Computed values

* ZnIn2Br4 [P21]: r²SCAN+rVV10 density 4.62 g/cm3, E_hull (compound itself excluded from the hull) 9 meV per atom, cohesive energy 2.69 eV/atom
* HgMnWBr7 [C2]: r²SCAN+U+rVV10 density 5.47 g/cm3
* LaRh2Ga2 [P4/nmm]: DFT (r2SCAN) density 8.54 g/cm3, cohesive energy 4.99 eV/atom, density of states at the Fermi level 0.46 per eV per atom
* K2AuBi [Cmcm]: r²SCAN+rVV10 density 5.84 g/cm3, E_hull (compound itself excluded from the hull) -23 meV per atom, cohesive energy 2.53 eV/atom
* EuAu [Pnma]: DFT (r2SCAN) density 10.68 g/cm3, E_hull (compound itself excluded from the hull) -47 meV per atom, cohesive energy 3.67 eV/atom, density of states at the Fermi level 0.70 per eV per atom
* Al3MoO6 [Pna21]: r²SCAN+U density 4.60 g/cm3, E_hull (compound itself excluded from the hull) 59 meV per atom
* TaCoOsGe [F-43m]: DFT (r2SCAN) density 14.59 g/cm3, E_hull (compound itself excluded from the hull) 74 meV per atom, cohesive energy 6.37 eV/atom
* Cs3Li3SbAs [R3m]: DFT (r2SCAN) density 3.44 g/cm3, E_hull (compound itself excluded from the hull) 50 meV per atom, cohesive energy 2.15 eV/atom
* Sr2Be2RuO7 [P-421m]: DFT (r2SCAN) density 4.35 g/cm3, E_hull (compound itself excluded from the hull) 151 meV per atom, cohesive energy 5.41 eV/atom
* YWN3 [R3c]: DFT (r2SCAN) density 8.55 g/cm3, cohesive energy 6.47 eV/atom
* H2S2 [P21]: r²SCAN+D4 density 1.69 g/cm3, E_hull (compound itself excluded from the hull) 60 meV per atom
* SbNS2F6 [C2/m]: rev-vdW-DF2 density 3.08 g/cm3, E_hull (compound itself excluded from the hull) 54 meV per atom
* BaV2N4 [I-4]: DFT (r2SCAN) density 3.98 g/cm3, cohesive energy 5.48 eV/atom
* β-ThAs2: DFT (r2SCAN) density 8.73 g/cm3, E_hull (compound itself excluded from the hull) 15 meV per atom, cohesive energy 5.10 eV/atom, density of states at the Fermi level 0.298 per eV per atom
* Fe2IBr3 [Pm]: r²SCAN+rVV10 density 4.94 g/cm3, E_hull (compound itself excluded from the hull) 29 meV per atom, cohesive energy 3.21 eV/atom
* NaLaO2 [R-3m]: DFT (r2SCAN) density 5.00 g/cm3, E_hull (compound itself excluded from the hull) 49 meV per atom, cohesive energy 5.51 eV/atom